Simulation summary

When the band of the Si-O stretch of OH bonded to Si (2 modes per cell) at the reacting site after the step Ge-O-H* + Hf(NMe2)4 → Ge-O-Hf(NMe2)3* + HNMe2 (earlier: GeCl4 binds at O-H and loses Cl as HCl, then H2O replaces the grafted group's Cl with OH, releasing HCl (three times)) on α-cristobalite SiO₂(101) surface with 4.9 single silanol groups per nm² (cell area 1.6 nm²) is calculated with rev-vdW-DF2 (remark: not checked against measurements; the product may have lower forms), the per-cell infrared absorption intensity for light polarized normal to the surface is 75 km/mol.